Simulation summary

crystal, symmetry, functional, formation energy [eV/atom]
CTaV, No. 157, r2SCAN, -0.59